Computed values

When a free pair of neutral palladium and tellurium atoms (pair energy minus the sum of the isolated-atom energies, lowest state found) is calculated with scalar-relativistic Hartree-Fock (remark: not checked against measurements), the interaction energy at a separation of 0.8 Å is 673.0 eV, the interaction energy at a separation of 0.9 Å is 424.5 eV, the interaction energy at a separation of 1 Å is 274.7 eV, the interaction energy at a separation of 1.1 Å is 178.7 eV, the interaction energy at a separation of 1.2 Å is 114.6 eV and the interaction energy at a separation of 1.3 Å is 73.38 eV.

We ran CCSD(T)//ωB97X-D3(BJ) on IrF(CO)(g) dissociating to IrF(g) and CO(g) (remark: not checked against measurements; includes a large, rough spin-orbit shift) and found that its 0 K bond dissociation energy is 2.76 eV.

We ran rev-vdW-DF2//r2SCAN+rVV10 on the reaction O-H* + HfCp(NMe2)3 → O-Hf(C5H5)(NMe2)2* + HNMe2 (first ligand exchange) on hydroxylated monoclinic HfO2(-111), with 2.3 terminal OH and 2.3 bridging OH per nm² (1.31 nm² cell) (remark: not checked against measurements) and found that its ΔE_ads before reaction (negative if bound) is -0.72 eV and its overall reaction energy at the best site found, separated reactants to separated products is -2.57 eV.

When the V_N defect in AlN (aluminum nitride) (charge -2, spin 1/2, about Cs symmetry, nucleus: N with 4 Al at 1.85 to 2.04 Å, 2.04 Å from the atom with the most spin) is calculated with HSE06, the p-projected spin magnetization within the atom's PAW sphere is 0.017 electrons.

When the O_i-S_Ge complex in Ge (germanium) (at the measured lattice, charge +2, atom: Ge with 1 O at 1.76 Å, 2 Ge at 2.44 Å and 1 S at 2.45 Å, 1.8 Å from the defect) is calculated with HSE06 ΔSCF on r2SCAN geometries (remark: such values missed their lab check; one k-point can split like atoms by about 0.3 eV; it made Ge-O's shifts about four times too small), the E_B(Ge 2p) − E_B(Ge 2p, perfect crystal) is 1.45 eV.

When the band of the bend of CH bonded to two C and Hf (mixed with the C-C stretch of CH bonded to two C and Hf; the 4th highest in wavenumber of 6 such; 2 modes per cell) at the reacting site after the step O-H* + O-Hf(C5H5)(NMe2)2* → (O)2Hf(C5H5)(NMe2)* + HNMe2 (earlier: HfCp(NMe2)3 binds at O-H and loses NMe2 as HNMe2) on a-SiO2 terminated by OH at an areal density of 4.1 nm⁻² (cell covering 1.5 square nanometres) is calculated with r2SCAN+rVV10 (remark: such values missed their lab check in r2SCAN+rVV10; one small patch, and a learned potential made the glass; the product may have lower forms), the harmonic freq. (intensity-weighted avg.) is 1035 1/cm and the vibrational wavenumber in the harmonic approximation with hydrogen exchanged for deuterium is 787 1/cm.

We ran ωB97M-V//PBE0-D3(BJ) on the gas-phase reaction Ru(EtCp)(dmpd) + H2O → Ru(EtCp)(OH) + Hdmpd (dmpd: 2,4-dimethylpentadienyl) (remark: not checked against measurements) and found that its enthalpy of reaction at 298 K is 184.1 kJ/mol, its reaction Gibbs energy, Δ_rG, at T = 298 K and p = 1 bar is 160 kJ/mol, its reaction Gibbs energy, Δ_rG, at T = 500 K and p = 1 bar is 144 kJ/mol and its reaction Gibbs energy, Δ_rG, at T = 700 K and p = 1 bar is 129 kJ/mol.

When interstitial boron at the (221)[1-10] Σ9 symmetric tilt grain boundary of CsCl-type NiAl (0.74 nm² per solute atom) is calculated with PBEsol (remark: not checked against measurements), the segregation energy at the most stable site, relative to an interstitial site in bulk NiAl (negative = favourable) is -1.93 eV.

We ran ωB97M-V//ωB97X-D3(BJ) on gaseous RuCpCl (name: chloro(cyclopentadienyl)ruthenium) and found that its 2S+1 (ground state) is 1.

We ran r2SCAN on an O atom (neighbours In at 2.13 Å (which has 6 O), In at 2.16 Å (6 O), In at 2.17 Å (6 O), In at 2.35 Å (6 O); 2.87 Å from the defect) at interstitial H (charge -1; as H on metal; nearest metals In at 1.8 Å, In at 2.2 Å, In at 2.5 Å, In at 3.0 Å and In at 3.2 Å) in amorphous In-Ga-O with In:Ga = 2:1 (remark: not checked against measurements; a learned potential made the glass; usually not the lowest form at this charge; includes a lasting rearrangement of the glass; without the cell's charged background, about 0.2 eV higher per unit of positive charge; with the core hole its sign may differ) and found that its O 1s XPS binding energy shift (initial-state approximation) referenced to the mean of all O sites in the defect-free film is 0.15 eV and its ΔE_B(O 1s, initial state) with respect to the same site in the defect-free cell is 0.44 eV.

We ran PBEsol on polar orthorhombic (Pca21) ZrO2 with Sr on 3.12% of the cation sites and compensating vacancies on 1.56% of the O sites ((001) film at +2% biaxial strain, one quasi-random Zr31SrO63 cell, uniform polarization reversal with oxygen crossing the cation planes, through Pbcm) (remark: not checked against measurements) and found that its barrier height for polarization switching is 138.2 meV per formula unit, its energy of the switched state referenced to the as-built state, dopants staying on the same sites is -0.1 meV per formula unit and its spontaneous polarisation along c, taken as half the switched charge is 67.7 μC/cm².

When the fourth intermediate in the aqueous cleavage of the Si-N bond of Si(NH2)2F-N(SiH3)2 (a cluster model of silicon nitride) by water (3 further explicit waters, in pure water, associative path; at this point: adduct) is calculated with ωB97M-V/SMD//B3LYP-D4, the Wiberg bond order between the central Si and the leaving N is 0.59, the net atomic charge of the silicon centre from intrinsic atomic orbitals is 1.79 e and the IAO-derived partial atomic charge on the N being displaced is -1.32 e.